{"compound": "In5Sb3S3", "space_group": "Pmm2, orthorhombic", "method": "PBEsol", "volume [Å³/atom]": 33}
{"compound": "VFe5Pd2", "space_group": "I4/mmm, tetragonal", "method": "PBEsol", "remark": "doubtful", "volume [Å³/atom]": 12}
{"compound": "Be2Si2AsP3", "space_group": "Pm, monoclinic", "method": "rSCAN", "volume [Å³/atom]": 17}
{"compound": "Ga8Te5SeS2", "space_group": "Pm, monoclinic", "method": "PET-OMAD-S+D3(BJ) (machine-learned potential)", "volume [Å³/atom]": 26}